Simulation summary

HSE06 ΔSCF gives a Ge atom (bonded to 5 O at 1.78 to 1.88 Å; 1.9 Å from the defect's centre; 5.0 Å into the amorphous GeO2 from the interface) at an O dangling bond (backed by one Ge) (charge -1; 4.4 Å into the amorphous GeO2 from the interface) in a stack of GeO$_2$ on (001) germanium (model 2) (remark: atoms' shifts narrowly missed their lab check; one small model of the interface; includes this model's interface dipole) a Ge 2p core-level binding-energy shift ΔE$_B$ from the average peak position inside the pristine germanium of 1.08 eV.